With r²SCAN, we obtain for Mn3Mg2STe4 [#160] (remark: not the ground state) a volume of 30.6 Å³/atom.

With r2SCAN+rVV10, we obtain for TaPd [P4/nmm] (-1.5% biaxial strain in the (001) plane) a volume of 16.1 Å³/atom.

With rev-vdW-DF2, we obtain for ZrRh2Au [P4/mmm] a calculated band gap of 0.00 eV.

With GGA-PBEsol, we obtain for K2H2S [#15] (remark: doubtful: two programs disagree under PBEsol) a hole mass (harmonic mean over directions) of 3.085 m_e.

With LDA, we obtain for CdSc3O [#221] a density of states within about 0.2 eV of the Fermi level of 0.458 states/eV per atom.

Calculations on Sr3PbTe4 [#123] with WC yield a calculated smallest direct gap of 1.338 eV.

Calculations on PdNiCuSi [#119] (lattice fixed to that of PdNiCuGa) with r²SCAN yield a mean distance to the nearest neighbour of 2.566 Å and a mean distance from the Si site to its 12 nearest neighbours of 2.618 Å.

Calculations on NbVO5 [#11] with r2SCAN+D3(BJ) yield a highest zone-centre vibration of the computed cell of 1005 cm⁻¹ and an energy of mixing from V2O5 and Nb2O5 in the P21/m structure of 35.98 meV/atom.

With r2SCAN+D3(BJ)-ATM, we obtain for Rb2AgRhH6 [#164] ((0001) in-plane biaxial strain of -4.5%) a calculated smallest direct gap of 2.727 eV.

Calculations on Zr4RhGe [#97] with r²SCAN yield a resistivity from phonons at 300 K (in the basal plane) of 264.1 μΩ cm, a resistivity from phonons at 300 K (along c) of 45.41 μΩ cm, an electron-phonon coupling constant λ of 0.681 and an electrons' mean free path at 300 K of 2.197 nm.

Calculations on ScAsO3 [#160] with LDA yield a volume of 13.8 Å³/atom.

With GGA-PBEsol, we obtain for Mg2CdP2 [#156] (lattice fixed to that of Mg2ZnP2) a calculated smallest direct gap of 1.380 eV.

With GGA-PBEsol, we obtain for CsAlBiH [#156] (remark: doubtful) a static dielectric constant of 13.1.

With GGA-PBEsol, we obtain for AgCd2AlTe4 [#121] a lowest optical phonon at the zone centre (negative if imaginary) of 32.90 cm⁻¹.

With HSE, we obtain for PbHg5S2Te4 [P3m1] a calculated band gap of 0.00 eV.

With GGA-PBEsol, we obtain for Ta4Al3GaB4 [Cm] (remark: doubtful: it relaxed to a cell whose proportions differ from the given one's by over 8%) a bulk modulus of 202 GPa.

With BEEF-vdW, we obtain for Mg2AgZn3 [#166] a volume of 17.7 Å³/atom.

Calculations on AgZn3InO5 [#1] with r2SCAN0 yield a calculated smallest direct gap of 2.428 eV.

With PET-OMat-S (machine-learned potential), we obtain for Zn2LaInSi [#107] a volume of 21.2 Å³/atom.

Calculations on CaZn2S2Te [#156] with GGA-PBEsol yield an elastic constant C44 of -0.17 GPa.

With SOGGA11, we obtain for Mg2NbIn [P4/mmm] an elastic Debye temperature of 361.7 K.

With rVV10, we obtain for TaNbGe [I4mm] a volume of 17.6 Å³/atom.

Calculations on LaFeF6 [#225] (+1.6% (110) biaxial strain, out-of-plane dimension fixed) with HSE yield a lowest optical phonon at the zone centre (negative if imaginary) of 56.21 cm⁻¹.

Calculations on Ag2ZnSnS4 [I-4] (at 4 GPa) with r²SCAN yield a lowest optical phonon at the zone centre (negative if imaginary) of 11.89 cm⁻¹.

Calculations on CsClF6 [#148] with GGA-PBEsol yield a formation energy of -1.31 eV/atom.

Calculations on Sn2Mn2S3Te [#6] with r²SCAN yield a hole mass (harmonic mean over directions) of 0.540 m_e and a largest spin moment on one atom of 4.225 μB.

With r2SCAN+SOC, we obtain for PdInSn [#65] a calculated band gap of 0.00 eV.

Calculations on InAlSe3 [#12] (at 1.5 GPa) with HSE06+D3(BJ) (remark: without LO-TO splitting) yield a highest zone-center phonon frequency of 411 cm-1.

Calculations on InAl2P3 [#44] (at 4 GPa) with PET-OMAD-S (machine-learned potential) yield a volume of 20.9 Å³/atom.

With HSE, we obtain for MgHf2B6 [#191] (remark: without LO-TO splitting) a highest zone-center phonon frequency of 874 cm-1.

With GGA-PBEsol, we obtain for palmierite-type barium orthovanadate (-1.5% (0001) biaxial strain, out-of-plane dimension fixed) a lowest optical phonon at the zone centre (negative if imaginary) of 37.49 cm⁻¹, a mean electronic relative permittivity of 4.108, a long-wavelength refractive index (mean over directions) of 2.027 and a birefringence (extraordinary less ordinary index) of 0.012.

With HSE, we obtain for BaSrZrNbO6 [#216] a density of states within about 0.2 eV of the Fermi level of 0.191 states/eV per atom.